First-principles data

crystal; space group; theory; volume per atom [Å³ per atom]
Ir3Sn4; #166; r²SCAN; 20.4